- Pd(111)/Li2SiO3(100) stack: r²SCAN+rVV10 (remark: this method failed a lab check: a work of adhesion's change between two substrates) interfacial cleavage energy 0.67 J m⁻², W_adh (upper limit 2 × metal surface energy) 0.67 J m⁻², equilibrium wetting angle θeq 130 °
- Ga2AsP(100) [P-4m2] [zincblende (110)] with an AlAs(110) [F-43m] overlayer: r²SCAN+rVV10 with dielectric-dependent hybrid r²SCAN band edges (remark: not checked against measurements) valence band offset (AlAs relative to Ga2AsP) -0.41 eV, conduction band offset (AlAs relative to Ga2AsP) -0.01 eV
- interface of GaSb with Cd0.9375Mg0.0625Se (substrate: GaSb(110)): HSE06 + SOC (remark: this method failed a lab check: barrier for electrons) conduction band offset (Cd0.9375Mg0.0625Se relative to GaSb) -0.647 eV
- MoSe2 monolayer channel with an a-Al0.9Ba0.1O1.45 dielectric: dielectric-dependent PBE0 (remark: a learned potential made the glass; this method failed its lab check) calculated forbidden gap width of the dielectric 7.181 eV
- F-43m AgI(110) on I-42d AgInTe2(110): r²SCAN+rVV10 with HSE06 band edges (remark: not checked against measurements) valence band offset (AgI relative to AgInTe2) -0.61 eV, conduction band offset (AgI relative to AgInTe2) 0.87 eV
- W(110) on HfO2(210) (polar orthorhombic hafnia structure): r²SCAN+rVV10 interfacial distance 1.43 Å
- V3Sb deposited on Ge(110): DFT (r2SCAN) energy per unit interface area 1.11 J m⁻²
- V2C(010) [Pbcn] on WSi2(110) [I4/mmm]: r²SCAN+rVV10 work of separation (WoS) 4.19 J m⁻², shortest nearest-neighbour distance across the interface 1.95 Å, contact potential difference Φ(V2C) − Φ(WSi2) -0.74 eV
- WC(10-10) [P-6m2] on Zn2SnO4(010) [Imma] [spinel (110)]: r²SCAN+rVV10 shortest nearest-neighbour distance across the interface 1.41 Å, dipole-induced potential shift at the interface 1.04 eV
- ZnTe(110) [F-43m] on BaCl2(100) [Pnma]: r²SCAN+rVV10 work of separation (WoS) 0.42 J m⁻², shortest nearest-neighbour distance across the interface 2.44 Å, dipole-induced potential shift at the interface 0.60 eV
- Bi2Se3 monolayer on a W(111) electrode: r²SCAN+rVV10 with HSE06 band edges (remark: the sheet didn't stay whole; this method failed a lab check: a barrier's change between two contacts, against spectra) hole injection barrier 1.412 eV
- LiGa(110) [Fd-3m] on PrPt2(110) [Fd-3m]: r²SCAN+rVV10 work of separation (WoS) 2.56 J m⁻², shortest nearest-neighbour distance across the interface 2.42 Å, contact potential difference Φ(LiGa) − Φ(PrPt2) 0.41 eV
- VCoSi deposited on AlAs(110): DFT (r2SCAN) energy per unit interface area 1.95 J m⁻²
- ZrO2(100) [Pca21] with a NdBO3(101) [Pnma] overlayer: r²SCAN+rVV10 with HSE06 band edges (remark: 4f levels left out) valence band offset (NdBO3 relative to ZrO2) 0.60 eV, conduction band offset (NdBO3 relative to ZrO2) 1.53 eV
- Sn(100)/corundum-type In2O3(11−20) stack: r²SCAN+rVV10 with HSE06 band edges electron injection barrier -0.71 eV
- TaO2(100) [P42/mnm] on FeNi3(111) [Pm-3m]: r²SCAN+rVV10 work of separation (WoS) 1.95 J m⁻², shortest nearest-neighbour distance across the interface 1.97 Å, contact potential difference Φ(TaO2) − Φ(FeNi3) -0.60 eV